Computed values

ordered In0.75Al0.25P0.75As0.25 (No. 160), substitutional Se impurity at the As site (SeAs) (next to 4 In), 1 in 6 | r²SCAN+D3(BJ) | substitution energy 0.46 eV
Pd5Zn4Al (P4/mmm), (101) surface, 9.0 Å film | HSE06 hybrid DFT (remark: doubtful: it includes the strain energy of another functional's geometry) | surface energy 1.59 J/m²
CoO (P63mc), (10-10) surface, 11.7 Å film | r2SCAN meta-GGA (remark: not the ground state; doubtful: it includes the strain energy of another functional's geometry) | surface energy -0.44 J/m²
HfTa2Pt2S10 (hafnium tantalum platinum sulfide) (No. 2) | vdW-DF2 | density of states within about 0.4 eV of the Fermi level 0.304 states/eV per atom
InGaO3 II, substitutional Ru impurity at the In site (RuIn), 1 in 6 | DFT (PBEsol) | net spin moment of the cell 1.062 μB | largest spin moment on one atom 0.746 μB
TiTa2Ru4Al intermetallic (No. 166), (11-20) slab, 10.9 Å film | HSE06 hybrid DFT | density of states within about 0.2 eV of the Fermi level 0.357 states/eV per atom
FePd3Cu intermetallic (No. 12) | DFT (PBEsol) | density of states within about 0.4 eV of the Fermi level 0.829 states/eV per atom | spin polarisation near the Fermi level -27.08 % | largest spin moment on one atom 2.965 μB
Ag4TeO4S (P213), Zn substituting for Ag (3-fold site), 1 in 16 | HSE06 hybrid DFT (remark: doubtful: it includes the strain energy of another functional's geometry) | substitution energy -0.37 eV
Pb5Sn3S4Se4 (Pmm2), In substituting for Sn (site 3 of 3), 1 in 6 | TM | calculated gap between filled and empty levels 0.000 eV
TiP2O6F2 (No. 147), isolated sheet, 2 layers | r²SCAN+D3(BJ) | cleavage energy 0.24 J/m²
Pd3PtGe2 (palladium platinum germanide) (No. 15) | HSEsol | density of states within about 0.4 eV of the Fermi level 0.149 states/eV per atom
Sc3CuAl2 intermetallic, thin film exposing the (101) face, about 12 Å thick ({310} on the underlying cubic axes), with Ga for the outermost Al | DFT (PBEsol) | density of states within about 0.2 eV of the Fermi level 0.688 states/eV per atom
Fr2NbSeBr5 (No. 107), neutral Br-on-Nb antisite defect (BrNb), 36-atom cell | DD-PBE0 | calculated gap between filled and empty levels 2.100 eV
Ag7Al (Fm-3m), Ge substituting for Al, 1 in 4 | HSE06 hybrid DFT | substitution energy 0.70 eV
HfTa2Nb2C5 (hafnium tantalum niobium carbide) (No. 12) | r2SCAN meta-GGA | formation energy -0.82 eV per atom
YAu5 intermetallic (No. 216), substitutional Ni impurity at the Au site (NiAu) (6-fold site), 5% Ni | HSE06 hybrid DFT | density of states within about 0.4 eV of the Fermi level 0.419 states/eV per atom
La2AuCu4Si3 (lanthanum gold copper silicide) (No. 21), substitutional Ge impurity at the Si site (GeSi) (5-fold site), 1 in 9 | r2SCAN meta-GGA | lattice constant a 5.966 Å | lattice constant b 5.994 Å | lattice constant c 9.930 Å | mean distance from the doped site to its 5 nearest neighbours 2.516 Å | change in volume per atom 0.501 %
BaFeO3 (Pm-3m), Eu substituting for Ba, 1 in 7 | r2SCAN meta-GGA (remark: doubtful: it includes the strain energy of another functional's geometry) | substitution energy -1.46 eV
W2TiMoTe8 (tungsten titanium molybdenum telluride) (No. 25), neutral vacancy on the W sublattice (VW) (site 1 of 2), 24-atom cell | rVV10 | density of states within about 0.4 eV of the Fermi level 0.740 states/eV per atom
Rb2MnHgCl6 (rubidium manganese mercury chloride) (No. 148) | PBEsol+DMFT (remark: not the ground state) | calculated band gap 1.77 eV
ordered ZnS0.25Se0.25Te0.5 (No. 25) | HSE06 hybrid DFT | calculated widest gap near the Fermi level 1.873 eV | calculated gap between filled and empty levels 1.873 eV
Hf5MoN6 (hafnium molybdenum nitride) (No. 189), (10-10) slab, 13.8 Å film | rev-vdW-DF2 | work function 3.94 eV
Hf5In2 intermetallic, thin film exposing the (100) face, about 13 Å thick ({211} on the underlying cubic axes), with Sc for the outermost Hf | DFT (PBEsol) | density of states within about 0.2 eV of the Fermi level 1.170 states/eV per atom
Ti2Cu3 intermetallic (No. 139) | r2SCAN meta-GGA | net magnetic moment 0.27 μB per atom